Simulation summary

compound  case  method  remark  result
aq. HO2⁻ oxidation of Si(GeH3)(OH)2-GeH3 (Si-Ge bond, cluster model for SiGe)  stepwise oxidative pathway, 1 M etchant, 4 added explicit waters  PBE0-D3(BJ)/SMD//B3LYP-D4  this method missed its lab check; the change with temperature is unreliable; ωB97M-V's barriers for Ge and SiGe are far above those from measured etch rates  log10 of the Eyring rate constant per bond (s⁻¹) at 80 °C and 1 M etchant 6.0
Ge–Ge bond-breaking reaction of N(CH3)4⁺/OH⁻ with GeH(GeH3)(OH)-GeH3, a cluster model for germanium, in water  associative route in 1 M pre-associated etchant with 3 extra explicit solvent waters  ωB97M-V/C-PCM//B3LYP-D4  this method missed its lab check; the change with temperature is unreliable; ωB97M-V's barriers for Ge and SiGe are far above those from measured etch rates  log₁₀(k_TST/s⁻¹) per bond (80 °C, [preassociated etchant] = 1 M) 3.5
aqueous cleavage of the Ge-O bond of Ge(GeH3)(OH)2-OGeH3 (a cluster model of germanium's native oxide) by water  associative mechanism, in pure water, 3 extra water molecules treated explicitly  LC-ωPBE-D3(BJ)/SMD//B3LYP-D4  this method missed its lab check; the change with temperature is unreliable  log10 of the pseudo-first-order Eyring rate constant per bond in s⁻¹ at 80 °C in pure water -2.3; log10 of the pseudo-first-order Eyring rate constant per bond in s⁻¹ at 160 °C in pure water -1.4
water-induced In–P bond scission in aqueous In(OH)2(H2O)-PH2 (a molecular model of InP)  hydrolysis in pure water, 3 additional explicit water molecules  LC-ωPBE-D3(BJ)/SMD//B3LYP-D4  this method missed its lab check; the change with temperature is unreliable; the metal has fewer neighbors than in many solids, so may react far more easily than its film; the metal may hold too few waters; ωB97M-V's barriers on metals are below measured ones  log10 of the pseudo-first-order Eyring rate constant per bond in s⁻¹ at 80 °C in pure water 0.8; log10 of the pseudo-first-order Eyring rate constant per bond in s⁻¹ at 160 °C in pure water 1.3
reaction of the HF2⁻ anion with Ga(OH)F(H2O)–NHGa(OH)2(H2O) (model compound for GaN) that cleaves the Ga–N linkage in water  pathway with the entering group first bound to the metal, at 1 M etchant with 3 more explicit waters  ωB97M-V/C-PCM//B3LYP-D4  this method missed its lab check; the change with temperature is unreliable; the metal has fewer neighbors than in many solids, so may react far more easily than its film; the metal may hold too few waters; ωB97M-V's barriers on metals are below measured ones; forms with a further bridge, which can be much lower, were left out  log10 of the Eyring rate constant per bond (s⁻¹) at 80 °C and 1 M etchant 3.2
aqueous-phase oxidation of the Si-Si bond of SiH3-SiH3 (Si cluster model) by H2O2  stepwise oxidative pathway, 1 M etchant, 2 added explicit waters  LC-ωPBE-D3(BJ)/SMD//B3LYP-D4  this method missed its lab check; the change with temperature is unreliable  log10 of the Eyring rate constant per bond (s⁻¹) at 80 °C and 1 M etchant -7.9
H3PO4-mediated aqueous cleavage of the Hf-O bond, doped/mixed HfO2 cluster model Hf(OH)3-OY(OH)2(H2O)  pathway with the entering group first bound to the metal, at 1 M etchant with 3 more explicit waters  PBE0-D3(BJ)/SMD//B3LYP-D4  this method missed its lab check; the change with temperature is unreliable; the metal has fewer neighbors than in many solids, so may react far more easily than its film; the metal may hold too few waters; ωB97M-V's barriers on metals are below measured ones; forms with a further bridge, which can be much lower, were left out  log10 of the Eyring rate constant per bond (s⁻¹) at 80 °C and 1 M etchant 5.1; log10 of the Eyring rate constant per bond (s⁻¹) at 160 °C and 1 M etchant 6.5
H3PO4-assisted hydrolysis of the Si–O bond in the SiO2 cluster model Si(OSiH3)2F-OSiH3 in aqueous solution  3 additional explicit water molecules, 1 M etchant, associative mechanism  ωB97M-V/C-PCM//B3LYP-D4  this method missed its lab check  log10 of the Eyring rate constant per bond (s⁻¹) at 25 °C and 1 M etchant 0.4
the aqueous cleavage of the Al-N bond of AlCl2(H2O)-NH2 (a cluster model of AlN) by acid hydrolysis with H3O⁺  3 further explicit waters, etchant at 1 mol/L, hydrolysis  ωB97M-V/C-PCM//B3LYP-D4  this method missed its lab check; the change with temperature is unreliable; the metal has fewer neighbors than in many solids, so may react far more easily than its film; the metal may hold too few waters; ωB97M-V's barriers on metals are below measured ones  log10 of the Eyring rate constant per bond (s⁻¹) at 80 °C and 1 M etchant 3.8; log10 of the Eyring rate constant per bond (s⁻¹) at 160 °C and 1 M etchant 5.6
Si-H oxidation in SiH(GeH3)2-H (SiGe model cluster) by CH3COOOH(aq)  3 additional explicit water molecules, 1 M etchant, single-step oxidation  ωB97M-V/C-PCM//B3LYP-D4  this method missed its lab check  log10 of the Eyring rate constant per bond (s⁻¹) at 25 °C and 1 M etchant -14.0
oxidation of the Ge-Si bond in the SiGe cluster model GeH(SiH3)2-SiH3 by aqueous peracetic acid  3 additional explicit water molecules, 1 M etchant, single-step oxidation  PBE0-D3(BJ)/SMD//B3LYP-D4  this method missed its lab check; ωB97M-V's barriers for Ge and SiGe are far above those from measured etch rates  log10 of the Eyring rate constant per bond (s⁻¹) at 25 °C and 1 M etchant -3.5
the aqueous cleavage of the Si-O bond of Si(OH)2F-OSiH3 (a cluster model of SiO2) by H3PO4  6 further explicit waters, etchant at 1 mol/L, associative path  PBE0-D3(BJ)/SMD//B3LYP-D4  this method missed its lab check; the change with temperature is unreliable  log10 of the Eyring rate constant per bond (s⁻¹) at 80 °C and 1 M etchant 2.1; log10 of the Eyring rate constant per bond (s⁻¹) at 160 °C and 1 M etchant 2.0
aqueous cleavage of the Si-N bond of Si(OPO(OH)2)(OH)2-NHSiH3 (a cluster model of nitride in phosphoric acid) by HF with HCl  associative route in 1 M pre-associated etchant with 3 extra explicit solvent waters  LC-ωPBE-D3(BJ)/SMD//B3LYP-D4  this method missed its lab check; the change with temperature is unreliable; ωB97M-V's Si-N barriers are far below those from measured etch rates  log₁₀(k_TST/s⁻¹) per bond (80 °C, [preassociated etchant] = 1 M) 9.2
Ge–Ge bond scission by OH⁻ in water for the germanium model cluster Ge(GeH3)(OH)F–GeH3  3 additional explicit water molecules, 1 M etchant, associative mechanism  ωB97M-V/C-PCM//B3LYP-D4  this method missed its lab check; the change with temperature is unreliable; ωB97M-V's barriers for Ge and SiGe are far above those from measured etch rates  log10 of the Eyring rate constant per bond (s⁻¹) at 80 °C and 1 M etchant 2.9
F⁻-mediated splitting of SiH2(OH)-Ge(SiH3)3 (SiGe model cluster) at its Si–Ge bond under aqueous conditions  3 additional explicit water molecules, 1 M etchant, associative mechanism  LC-ωPBE-D3(BJ)/SMD//B3LYP-D4  this method missed its lab check; the change with temperature is unreliable; ωB97M-V's barriers for Ge and SiGe are far above those from measured etch rates  log10 of the Eyring rate constant per bond (s⁻¹) at 80 °C and 1 M etchant 4.9
Ge-Ge bond oxidation of GeH(OH)2-GeH3 (germanium cluster model) by H2O2 with NH3 in aqueous solution  3 additional explicit water molecules, 1 M preassociated etchant, stepwise oxidation  PBE0-D3(BJ)/SMD//B3LYP-D4  this method missed its lab check; the change with temperature is unreliable; ωB97M-V's barriers for Ge and SiGe are far above those from measured etch rates  log₁₀(k_TST/s⁻¹) per bond (80 °C, [preassociated etchant] = 1 M) -2.5
the aqueous cleavage of the In-N bond of InF2(H2O)-NHIn(OH)2(H2O) (a cluster model of InN) by H2O2 (keeping its O-O bond)  3 further explicit waters, etchant at 1 mol/L, a path on which the metal first binds the new group  PBE0-D3(BJ)/SMD//B3LYP-D4  this method missed its lab check; the change with temperature is unreliable; the metal has fewer neighbors than in many solids, so may react far more easily than its film; the metal may hold too few waters; ωB97M-V's barriers on metals are below measured ones; forms with a further bridge, which can be much lower, were left out  log10 of the Eyring rate constant per bond (s⁻¹) at 80 °C and 1 M etchant 3.2
the aqueous cleavage of the Si-O bond of Si(OH)2F-OSi(OH)3 (a cluster model of SiO2) by HF  2 further explicit waters, etchant at 1 mol/L, associative path  LC-ωPBE-D3(BJ)/SMD//B3LYP-D4  this method missed its lab check; the change with temperature is unreliable  log10 of the Eyring rate constant per bond (s⁻¹) at 80 °C and 1 M etchant 4.3
the aqueous cleavage of the Si-O bond of SiF3-OSn(OH)3 (a cluster model of a silicate of Sn) by water  3 further explicit waters, in pure water, associative path  ωB97M-V/C-PCM//B3LYP-D4  this method missed its lab check; the change with temperature is unreliable; the metal has fewer neighbors than in many solids, so may react far more easily than its film; the metal may hold too few waters; forms with a further bridge, which can be much lower, were left out  log10 of the pseudo-first-order Eyring rate constant per bond in s⁻¹ at 80 °C in pure water 5.5; log10 of the pseudo-first-order Eyring rate constant per bond in s⁻¹ at 160 °C in pure water 6.5
Si–N bond scission by NH4⁺/HF2⁻ in water for the Si(NHSiH3)2(NH2)-NH2 cluster model of silicon nitride  associative route in 1 M pre-associated etchant with 3 extra explicit solvent waters  r2SCAN-D4/SMD//B3LYP-D4  this method missed its lab check; the change with temperature is unreliable; ωB97M-V's Si-N barriers are far below those from measured etch rates  log₁₀(k_TST/s⁻¹) per bond (80 °C, [preassociated etchant] = 1 M) 8.6
aqueous cleavage of the Si-C bond of Si(OH)2F-CH2SiH3 (a cluster model of SiC or SiCO) by F⁻ with NH4⁺  associative route in 1 M pre-associated etchant with 3 extra explicit solvent waters  LC-ωPBE-D3(BJ)/SMD//B3LYP-D4  this method missed its lab check; the change with temperature is unreliable  log₁₀(k_TST/s⁻¹) per bond (80 °C, [preassociated etchant] = 1 M) -13.3
the aqueous oxidation of the Ge-H bond of GeH3-H by H2SO5  3 further explicit waters, etchant at 1 mol/L, its parts already together, one-step oxidation  r2SCAN-D4/SMD//B3LYP-D4  this method missed its lab check; the change with temperature is unreliable; B3LYP-D4 and ωB97M-V disagree, so the saddle may be misplaced; ωB97M-V's barriers for Ge and SiGe are far above those from measured etch rates  log₁₀(k_TST/s⁻¹) per bond (80 °C, [preassociated etchant] = 1 M) 2.1; log₁₀(k_TST/s⁻¹) per bond (130 °C, [preassociated etchant] = 1 M) 2.6
aqueous cleavage of the Hf-N bond of Hf(NH2)3-NHHf(NH2)3 (a cluster model of a nitrogen-rich nitride of Hf) by F⁻  pathway with the entering group first bound to the metal, at 1 M etchant with 3 more explicit waters  r2SCAN-D4/SMD//B3LYP-D4  this method missed its lab check; the change with temperature is unreliable; another path, with a much lower barrier, may be taken instead; the metal has fewer neighbors than in many solids, so may react far more easily than its film; the metal may hold too few waters; ωB97M-V's barriers on metals are below measured ones; forms with a further bridge, which can be much lower, were left out  log10 of the Eyring rate constant per bond (s⁻¹) at 80 °C and 1 M etchant 5.3
Ge–Ge bond-breaking reaction of NH4⁺/HF2⁻ with GeH2(OH)-GeH3, a cluster model for germanium, in water  direct mechanism with no adduct intermediate, 3 additional explicit waters, preformed etchant complex at 1 mol/L  ωB97M-V/C-PCM//B3LYP-D4  this method missed its lab check; the change with temperature is unreliable; ωB97M-V's barriers for Ge and SiGe are far above those from measured etch rates  log₁₀(k_TST/s⁻¹) per bond (80 °C, [preassociated etchant] = 1 M) -8.5